First-principles data

AuIn₂ [Fm-3m] was studied in OFR2 (remark: doubtful), where its density of states within about 0.4 eV of the Fermi level equals 0.310 states/eV per atom.
A P(Al)[0] center (site 4 of 4) in Ga₂Al₄N₅P [P3m1] (cell size N_atoms = 36) was studied in HSE06, where its density of states within about 0.4 eV of the Fermi level equals 0.029 states/eV per atom.
Within optPBE-vdW, a V(Ni)[0] center (next to 5 Co, 1 Ir and 6 Ni) in IrCo₃Ni₄ [C2/m] (cell size N_atoms = 32) is found to have a density of states within about 0.4 eV of the Fermi level of 1.296 states/eV per atom, a spin polarisation near the Fermi level of -49.68 %, a net spin moment of the cell of 29.95 μB and a largest spin moment on one atom of 1.718 μB.
Within r²SCAN, a Si(As) center in MgPd₇As₂Te₂ [I4/mmm] (site fraction 1/4) is found to have a density of states within about 0.4 eV of the Fermi level of 0.397 states/eV per atom.
Within r²SCAN, a Zr(Sb)[0] center (next to 6 Sb, 3 Ti and 4 Zr) in ordered Zr₀.₅Ti₀.₅Sb [P2₁] (cell size N_atoms = 32) is found to have a density of states within about 0.4 eV of the Fermi level of 0.621 states/eV per atom.
Within PBEsol, an Y(Er) center in ErAuCu₄ [F-43m] (site fraction 1/4) is found to have a density of states within about 0.4 eV of the Fermi level of 1.016 states/eV per atom, a spin polarisation near the Fermi level of -53.07 %, a net spin moment of the cell of 7.457 μB and a largest spin moment on one atom of 2.602 μB.
Within r²SCAN, Ti₂TaWCo₈Ni₄ [Fmm2] is found to have a density of states within about 0.4 eV of the Fermi level of 0.506 states/eV per atom, a spin polarisation near the Fermi level of -66.37 % and a largest spin moment on one atom of 0.939 μB.
Within N12, a Cu(Cr) center in Hf₂CrSi₂ [P4/mbm] (site fraction 1/6) is found to have a density of states within about 0.4 eV of the Fermi level of 0.521 states/eV per atom.
A Co(Al)[0] center (next to 2 Al, 5 Co and 3 Cu) in Co₂Cu₂Al₃ [Cm] (cell size N_atoms = 35) was studied in r²SCAN, where its density of states within about 0.4 eV of the Fermi level equals 0.398 states/eV per atom, its spin polarisation near the Fermi level equals -31.83 %, its net spin moment of the cell equals 14.94 μB and its largest spin moment on one atom equals 1.843 μB.
A C(N) center in ordered Hf₀.₅Zr₀.₅N [P-6m2] (12.5% C substitution) was studied in optB88-vdW, where its density of states within about 0.4 eV of the Fermi level equals 0.242 states/eV per atom.
ZrV₃N₄ [Pm-3m] was studied in PBEsol, where its density of states within about 0.4 eV of the Fermi level equals 0.815 states/eV per atom and its highest zone-centre vibration of the computed cell equals 696.0 cm⁻¹.
Within HSE06, an In(Al) center in aluminum [I4/mmm] (site fraction 1/36) is found to have a density of states within about 0.4 eV of the Fermi level of 0.336 states/eV per atom.
Within PBEsol, Mg4SbAsN [Cmcm] is found to have a density of states within about 0.4 eV of the Fermi level of 0.421 states/eV per atom and an energy of mixing from Mg4Sb2N and Mg4As2N in the I4/mmm structure of 17.12 meV/atom.
A V(Ca)[0] center (site 1 of 2) in Ca₃Hf₂ZrAs₆ [C2/m] (cell size N_atoms = 36) was studied in PBEsol, where its density of states within about 0.4 eV of the Fermi level equals 0.242 states/eV per atom.
Within r²SCAN, CaPtGeSi₂ [I4mm] is found to have a density of states within about 0.4 eV of the Fermi level of 0.266 states/eV per atom.
Within r²SCAN, a P(O) center in Sr₂CoO₂Br₂ [I4/mmm] (site fraction 1/10) is found to have a density of states within about 0.4 eV of the Fermi level of 0.067 states/eV per atom, a spin polarisation near the Fermi level of -43.14 %, a net spin moment of the cell of 14 μB and a largest spin moment on one atom of 2.494 μB.
Within r²SCAN, a Ga(Pb) center in PbSi₃ [P-4m2] (site fraction 1/8) is found to have a density of states within about 0.4 eV of the Fermi level of 0.189 states/eV per atom.
A neutral Sn vacancy in Mg3Ir2RhSn3 [P-62m] (27-atom cell) was studied in optPBE-vdW, where its density of states within about 0.4 eV of the Fermi level equals 0.516 states/eV per atom.
kotulskite (palladium monotelluride) was studied in LDA (remark: doubtful), where its density of states within about 0.4 eV of the Fermi level equals 0.460 states/eV per atom.
A V(Zr)[0] center in ordered Hf₀.₅Zr₀.₅Zn₂ [F-43m] (cell size N_atoms = 24) was studied in r²SCAN, where its density of states within about 0.4 eV of the Fermi level equals 0.718 states/eV per atom.
A Ga(Si) center in YRh₄Si₂ [P4₂/mnm] (site fraction 1/8) was studied in PBEsol, where its density of states within about 0.4 eV of the Fermi level equals 0.660 states/eV per atom.
A Ge(Co)[0] center (5-fold site) in Y₂Co₃AlGe₄ [P-4m2] (cell size N_atoms = 30) was studied in r²SCAN, where its density of states within about 0.4 eV of the Fermi level equals 0.485 states/eV per atom, its spin polarisation near the Fermi level equals -15.02 %, its net spin moment of the cell equals 1.052 μB and its largest spin moment on one atom equals 0.470 μB.
A Si(Al) center in Ti₂AlN [P6₃/mmc] (25% Si substitution) was studied in HISS, where its density of states within about 0.4 eV of the Fermi level equals 0.309 states/eV per atom.
A V(Hf)[0] center in HfZrSbAs [P-6m2] (cell size N_atoms = 32) was studied in r2SCAN+rVV10, where its density of states within about 0.4 eV of the Fermi level equals 0.413 states/eV per atom.
Within r²SCAN, a v(Ti)[0] center in Zr₂Ti₂VN₅ [R-3m] (cell size N_atoms = 40) is found to have a density of states within about 0.4 eV of the Fermi level of 0.391 states/eV per atom.
A V(Co)[0] center in Rh₃CoGa₄ [P4/mmm] (cell size N_atoms = 32) was studied in r²SCAN, where its density of states within about 0.4 eV of the Fermi level equals 0.314 states/eV per atom, its spin polarisation near the Fermi level equals 13.99 %, its net spin moment of the cell equals 2.539 μB and its largest spin moment on one atom equals 1.181 μB.
Within BEEF-vdW, a V(In)[0] center (site 1 of 3) in In₃Al₃N₄As₂ [Cm] (cell size N_atoms = 36) is found to have a density of states within about 0.4 eV of the Fermi level of 0.155 states/eV per atom.
Within r²SCAN, Cl substituting for Se (next to 3 Cu and 1 Si) in Cu2SiSe3 [Imm2] (1 in 15) is found to have a density of states within about 0.4 eV of the Fermi level of 0.110 states/eV per atom.
Within PBEsol, a P(C) center (next to 3 Mo and 3 Nb) in Nb₂Mo₂AlC₃ [P6₃/mmc] (16.7% P substitution) is found to have a density of states within about 0.4 eV of the Fermi level of 0.528 states/eV per atom.
A V(Ir)[0] center in cesium hexafluoroiridate(IV) [Fm-3m] (cell size N_atoms = 36) was studied in PBEsol, where its density of states within about 0.4 eV of the Fermi level equals 1.030 states/eV per atom, its spin polarisation near the Fermi level equals -59.85 %, its net spin moment of the cell equals 7 μB and its largest spin moment on one atom equals 0.986 μB.
Within HISS, a V(Ge)[0] center in RhAl₆Ge₂ [P31m] (cell size N_atoms = 54) is found to have a density of states within about 0.4 eV of the Fermi level of 0.197 states/eV per atom.
Within r²SCAN, a Cu(Al)[0] center (10-fold site) in YbCu₄Al₈ [Immm] (cell size N_atoms = 26) (remark: doubtful) is found to have a density of states within about 0.4 eV of the Fermi level of 0.677 states/eV per atom.